DFT results

Calculations on monoclinic Cu6Al5 (Cm) with r2SCAN yield a magnetization M of 0.0 Bohr magnetons per atom. Experiment gives SrMg2Ga2N4 (tetragonal, I4/m) a density of 4.77 g/cm³ (173 K, calculated from X-ray cell). Calculations on tetragonal SrMg2Ga2N4 (P4/m) with HSE06 yield a calculated lowest direct bandgap of 2.88 eV, a D_calc of 4.79 g/cm^3 and a ΔE vs. competing phases of -28 meV/atom. Calculations on ScRh2Tl (Fm-3m) with r2SCAN yield a bulk modulus B of 161 GPa. With HSE06, we obtain for monoclinic Na2ReO3 (C2/m) a calculated band gap of 3.2 eV. Calculations on interstitial Br in MgCdSi2P4 (I-4) with the study of a defect (r2SCAN, against HSE06's band edges, with one trapped carrier's self-interaction removed) yield a ΔE_f of the defect at midgap under optimal growth conditions for its formation of 3.80 eV and a ΔE_f of the interstitial (E_F at mid-gap, μ of the pure element) of 2.05 eV. Calculations on the (211) surface of Ho3AlN (Pm-3m) with r2SCAN yield an electron work function of 2.9 eV. With r2SCAN, we obtain for hexagonal Ni3Ge (P6_3/mmc) a mean energy for a set of vacant lattice sites of 1.08 eV. Calculations on the orthorhombic YCo3(001) surface (Cmcm) with r2SCAN yield an E_surf of 1.6 J/m^2.